First-principles data

According to DD-RSH-CAM, an O_i center in CdI2-type hafnium disulfide has a distance from the O atom to its nearest neighbour, S (charge 0) of 1.71 Å and a distance from the O atom to its nearest neighbour, Hf (charge -2) of 1.94 Å.